compound, system, theory, electronic density of states near the Fermi level (within about 0.2 eV) [states/eV per atom], average Fermi velocity [10⁵ m/s], spin polarization around the Fermi energy [%], largest on-site spin moment [Bohr magnetons], strain-induced change in total energy [meV atom⁻¹], mean in-plane normal stress in the tension-positive convention [GPa]
Heusler Pd₂MnGe, -1.5% biaxial strain in the (001) plane, PBEsol, 0.506, 5.453, -11.58, 3.758, -0.329, 0.094